HSE06 predicts that the tetragonal FePt₄Pd(110) surface [P4/mmm] (7.7 Å thin film) has a calculated band gap E_g of 0.0 eV. PBEsol predicts that neutral hydrogen in an interstitial position in monoclinic ordered Mg₀.₅Cd₀.₂₅Zn₀.₂₅O [Cm] (32-atom cell, chemical potentials of the pure elements) has a ΔE_f of 0.7 eV. LDA gives Hg3PbTe4 [Pm-3m] a formation enthalpy of -0.2 eV/atom. r2SCAN predicts that Sc5PBi3As [Imm2] has a formation enthalpy of -1.1 eV/atom. r2SCAN gives a platinum-on-copper substitution in tetragonal Sc₄ZrCu [P4/mmm] (on 1 of 4 sublattice sites) a density of electronic states g(E) within roughly 0.4 eV on either side of the Fermi level of 1.214 states/eV per atom. HSE06 predicts that the tetragonal YBiV₂O₈(100) surface [I4̄m2] (7.2 Å thin film) has a surface energy σ of 0.4 J/m^2. r2SCAN gives Te substituting for Se in Ni3InSnSe2 [R-3m] (1 in 8) a density of electronic states g(E) within roughly 0.4 eV on either side of the Fermi level of 0.492 states/eV per atom. HISS gives a slab cut parallel to the (110) plane of Ni₄Zn (parent-cubic {210} orientation, thickness of about 12 Å, with replacement of the outermost nickel by copper) a calculated band gap E_g of 0.0 eV.